Calculated properties

Task: estimate the SevenNet-l3i5 (machine-learned potential) result for lutetium hafnium oxide (Lu₂HfO₅) in #15 (on the lattice of Lu2TiO5).
Answer: minimum optical phonon frequency ω_min at the Γ point (imaginary modes negative) 72.32 cm-1

Q: What does r2SCAN give for LiCaRuGa₃ intermetallic in #160 (-0.75% biaxial strain in the (0001) plane)?
A: The minimum optical phonon frequency ω_min at the Γ point (imaginary modes negative) is 114.9 cm-1.

Q: What does r2SCAN give for VRuIrGa in F-43m (at 3 GPa)?
A: The minimum optical phonon frequency ω_min at the Γ point (imaginary modes negative) is 197.3 cm-1.

Task: estimate the vdW-DF-C09 result for Rb₂TeCl₂Br₄ in #87.
Answer: minimum optical phonon frequency ω_min at the Γ point (imaginary modes negative) -27.85 cm-1

Task: estimate the PBEsol result for NaBrF2 in P63/mmc.
Answer: minimum optical phonon frequency ω_min at the Γ point (imaginary modes negative) -32.56 cm-1, mean electronic dielectric constant ε∞ 2.439 and isotropically averaged refractive index n(λ → ∞) 1.562

Q: What does MACE-MPA-0 (machine-learned potential) give for MoGeAs in #129?
A: The minimum optical phonon frequency ω_min at the Γ point (imaginary modes negative) is 109.4 cm-1.

Task: estimate the PET-OMat-S (machine-learned potential) result for Ta₅Ru intermetallic in #12 (+3% uniaxial strain along [010]).
Answer: minimum optical phonon frequency ω_min at the Γ point (imaginary modes negative) 110.4 cm-1

Task: estimate the HSE06 result for AuCd-type PtNb (+1.6% uniaxial strain along [001], other dimensions held).
Answer: minimum optical phonon frequency ω_min at the Γ point (imaginary modes negative) 76.26 cm-1